When BaLaBS₄ (space group P2₁/m) (temp. 300 K) is calculated with r2SCAN, the median free path of the heat carriers is 14 nm, the κ-weighted median phonon speed is 2.3 km/s and the median phonon scattering time for heat-carrying modes is 5.9 ps.

When LiRhS₄ (space group P2₁/c) (temp. 600 K) is calculated with r2SCAN, the median free path of the heat carriers is 26 nm, the κ-weighted median phonon speed is 3.2 km/s and the median phonon scattering time for heat-carrying modes is 7.6 ps.

We ran r²SCAN+rVV10 on SrAu₂Se₂ (space group I4₁/amd) (temp. 300 K) and found that its median free path of the heat carriers is 4.4 nm, its κ-weighted median phonon speed is 1.6 km/s and its median phonon scattering time for heat-carrying modes is 1.9 ps.

We ran r2SCAN on Mg₂MnN₂ (space group C2/m) (temp. 300 K) and found that its median free path of the heat carriers is 66 nm, its κ-weighted median phonon speed is 4.4 km/s and its median phonon scattering time for heat-carrying modes is 15 ps.

We ran r2SCAN on thiospinel Co₂MnS₄ (temp. 600 K) and found that its median free path of the heat carriers is 50 nm, its κ-weighted median phonon speed is 3.2 km/s and its median phonon scattering time for heat-carrying modes is 15 ps.

We ran r2SCAN on AlCr5S8 (space group F-43m) (at 300 K) and found that its median free path of the heat carriers is 170 nm, its κ-weighted median phonon speed is 3.3 km/s and its median phonon scattering time for heat-carrying modes is 42 ps.

When Ca2NiTe4O10Cl2 (space group P-1) (at 300 K) is calculated with r²SCAN+U, the median free path of the heat carriers is 6.7 nm, the κ-weighted median phonon speed is 2.0 km/s and the median phonon scattering time for heat-carrying modes is 3.6 ps.

When orthorhombic BaF2 (space group Pnma) (at 300 K) is calculated with r2SCAN, the median free path of the heat carriers is 7.7 nm, the κ-weighted median phonon speed is 1.9 km/s and the median phonon scattering time for heat-carrying modes is 3.7 ps.

When KCrS2 (space group R-3m) (at 300 K) is calculated with r2SCAN, the median free path of the heat carriers is 24 nm, the κ-weighted median phonon speed is 3.0 km/s and the median phonon scattering time for heat-carrying modes is 7.3 ps.

When Nb₂Co₂AlSb (space group I4̄2d) (temp. 300 K) is calculated with r2SCAN, the median free path of the heat carriers is 68 nm, the κ-weighted median phonon speed is 3.3 km/s and the median phonon scattering time for heat-carrying modes is 18 ps.

We ran r²SCAN+rVV10 on GaGeAsSe (space group P3m1) (temp. 600 K) and found that its median free path of the heat carriers is 46 nm, its κ-weighted median phonon speed is 2.2 km/s and its median phonon scattering time for heat-carrying modes is 19 ps.

We ran r²SCAN+rVV10 on ZnGa2Te2Se2 (space group P1) (at 600 K) and found that its median free path of the heat carriers is 48 nm, its κ-weighted median phonon speed is 2.0 km/s and its median phonon scattering time for heat-carrying modes is 22 ps.

When CoVO₃ (space group P1̄) (temp. 600 K) is calculated with r²SCAN+U, the median free path of the heat carriers is 16 nm, the κ-weighted median phonon speed is 3.7 km/s and the median phonon scattering time for heat-carrying modes is 3.4 ps.

When Nd₃MnAlS₇ (space group P6₃) (temp. 300 K) is calculated with r2SCAN, the median free path of the heat carriers is 53 nm, the κ-weighted median phonon speed is 2.5 km/s and the median phonon scattering time for heat-carrying modes is 15 ps.

When RbGd₃F₁₀ (space group P6₃mc) (temp. 300 K) is calculated with r2SCAN, the median free path of the heat carriers is 37 nm, the κ-weighted median phonon speed is 2.2 km/s and the median phonon scattering time for heat-carrying modes is 13 ps.

When CuWO₄ (cupric tungstate) (space group P1̄) (temp. 300 K) is calculated with r2SCAN, the median free path of the heat carriers is 39 nm, the κ-weighted median phonon speed is 2.6 km/s and the median phonon scattering time for heat-carrying modes is 13 ps.

When Ca₃SnTe₄ (space group P4/mmm) (temp. 300 K) is calculated with r²SCAN+rVV10, the median free path of the heat carriers is 16 nm, the κ-weighted median phonon speed is 1.8 km/s and the median phonon scattering time for heat-carrying modes is 7.8 ps.

We ran r2SCAN on CsGdMo₂O₈ (space group P2/c) (temp. 600 K) and found that its median free path of the heat carriers is 0.93 nm, its κ-weighted median phonon speed is 1.6 km/s and its median phonon scattering time for heat-carrying modes is 0.60 ps.

When YGaTeO₆ (space group P3̄1c) (temp. 300 K) is calculated with r2SCAN, the median free path of the heat carriers is 54 nm, the κ-weighted median phonon speed is 3.4 km/s and the median phonon scattering time for heat-carrying modes is 13 ps.

We ran r2SCAN on CeS2 (space group Pnma) (at 300 K) and found that its median free path of the heat carriers is 23 nm, its κ-weighted median phonon speed is 2.5 km/s and its median phonon scattering time for heat-carrying modes is 8.9 ps.

We ran r2SCAN on fluorite thorium(IV) oxide (temp. 600 K) and found that its median free path of the heat carriers is 8.5 nm, its κ-weighted median phonon speed is 3.2 km/s and its median phonon scattering time for heat-carrying modes is 3.3 ps.

When Sr₄N₂Se (space group Cmcm) (temp. 300 K) is calculated with r2SCAN, the median free path of the heat carriers is 3.9 nm, the κ-weighted median phonon speed is 2.2 km/s and the median phonon scattering time for heat-carrying modes is 2.3 ps.

We ran r²SCAN+rVV10 on CrMo₂Se₄S₂ (space group Pc) (temp. 600 K) and found that its median free path of the heat carriers is 62 nm, its κ-weighted median phonon speed is 3.0 km/s and its median phonon scattering time for heat-carrying modes is 14 ps.

When Cu₂InGaSe₄ (space group I4̄) (temp. 300 K) is calculated with r2SCAN, the median free path of the heat carriers is 260 nm, the κ-weighted median phonon speed is 2.2 km/s and the median phonon scattering time for heat-carrying modes is 110 ps.